{"formula": "a single Cu adatom on Mo(110), with half a layer of O in threefold hollows (2×1)", "xc": "r²SCAN+rVV10", "closest Mo separation at the energetically most favourable adsorption site [Å]": 2.54, "adsorption height at the most stable site, measured from the clean surface's topmost atom [Å]": 0.79, "net atomic charge from Bader analysis at the most stable site [e]": -0.01, "adatom local spin magnetic moment, magnitude, by Hirshfeld analysis at the energetically most favourable site [Bohr magnetons]": 0.00}